{"compound": "K₄CrNp₃S₈", "space_group": "R3̄m", "method": "r²SCAN+rVV10", "Cr spin moment magnitude (with SOC) [μ_B]": 3.32, "Np spin moment magnitude (with SOC) [μ_B]": 3.38, "total spin magnetic moment with spin-orbit coupling [μB per formula unit]": 14.61}
{"compound": "Sc₄Se₂S", "space_group": "Cmmm", "method": "DFT (r2SCAN)", "first-neighbor distance r(Sc–S) [Å]": 2.56, "first-neighbor distance r(Sc–Se) [Å]": 2.64}
{"compound": "Ba2AgAu3As4", "space_group": "P-4m2", "method": "DFT (r2SCAN)", "Ba 5d partial density of states at the Fermi level per eV per Ba atom": 0.19, "Ag 4d partial density of states at the Fermi level per eV per Ag atom": 0.11, "Au 5d partial density of states at the Fermi level per eV per Au atom": 0.22, "As 4s partial density of states at the Fermi level per eV per As atom": 0.027, "As 4p partial density of states at the Fermi level per eV per As atom": 0.64}
{"compound": "NiPd₁₄Pt", "space_group": "Amm2", "method": "DFT (r2SCAN)", "theoretical energy gap [eV]": 0.00}
{"compound": "ErCrB₄", "space_group": "Pbam", "method": "DFT (r2SCAN)", "shear modulus μ [GPa]": 218, "elastic modulus (E) [GPa]": 486, "ν": 0.12, "ρ_calc [g cm⁻³]": 7.54, "K [GPa]": 209, "A^U": 0.06}
{"compound": "NaCu₂RuCl₈", "space_group": "P1̄", "method": "r²SCAN+U+rVV10", "theoretical lowest direct bandgap [eV]": 0.19}
{"compound": "CuCoIrO₆", "space_group": "P1̄", "method": "r²SCAN+U", "average Bader volume of Cu [Å^3]": 9.1, "average Bader volume of Co [Å^3]": 6.9, "average Bader volume of Ir [Å^3]": 10.3, "average Bader volume of O [Å^3]": 10.7}
{"compound": "MgBr₂", "space_group": "P3̄m1", "method": "r²SCAN+rVV10", "linear pressure coefficient of E_g [meV/GPa]": -16.7, "theoretical V(dE_g/dV) [eV]": 0.31, "theoretical change in the smallest direct energy gap per unit volumetric strain [eV]": 0.31, "K [GPa]": 18.5}
{"compound": "Ba2CuAuSb2", "space_group": "P-6m2", "method": "r²SCAN+rVV10", "reflectance (λ = 450 nm) [%]": 37, "reflectance (λ = 550 nm) [%]": 49, "reflectance (λ = 633 nm) [%]": 51, "reflectance (λ = 650 nm) [%]": 50}
{"compound": "AgScS₂", "space_group": "R3̄m", "method": "DFT (r2SCAN)", "energy above hull (E_hull) [meV atom⁻¹]": 29, "cohesion energy [eV atom⁻¹]": 4.60, "ρ_calc [g cm⁻³]": 4.63}
{"compound": "Sc₁₀RuPd₃", "space_group": "P6₃/mmc", "method": "DFT (r2SCAN)", "ΔH_f [eV atom⁻¹]": -0.53}
{"compound": "SrMo₄O₁₂", "space_group": "Im3̄m", "method": "r²SCAN+U", "absorptive part of the interband relative permittivity at 3 eV": 4.8, "absorptive part of the interband relative permittivity at 5 eV": 3.9}
{"compound": "ZrMn2Al5", "space_group": "I4/mmm", "method": "r²SCAN+SOC", "magnetization due to electron spin [T]": 0.53}
{"compound": "VMoSe₂S₂", "space_group": "P6̄m2", "method": "r²SCAN+rVV10", "V 3d partial density of states at the Fermi level per eV per V atom": 0.69, "Mo 4d partial density of states at the Fermi level per eV per Mo atom": 0.27, "Se 4p partial density of states at the Fermi level per eV per Se atom": 0.048, "S 3p partial density of states at the Fermi level per eV per S atom": 0.066}
{"compound": "Zr₅FePb₃", "space_group": "P6₃/mcm", "method": "DFT (r2SCAN)", "Fe spin moment magnitude (with SOC) [μ_B]": 2.35, "total spin magnetic moment with spin-orbit coupling [μB per formula unit]": 1.01}
{"compound": "BaLaAuSe₃", "space_group": "P2₁/m", "method": "r²SCAN+rVV10 shifted to the HSE06 gap", "long-wavelength refractive index": 2.63, "high-frequency dielectric constant ε_∞": 6.91, "n(589 nm)": 2.98, "long-wavelength refractive-index anisotropy": 0.113, "birefringence (λ = 589 nm)": 0.156, "lowest photon energy with direct absorption coefficient α_dir ≥ 1 μm⁻¹ [eV]": 1.54}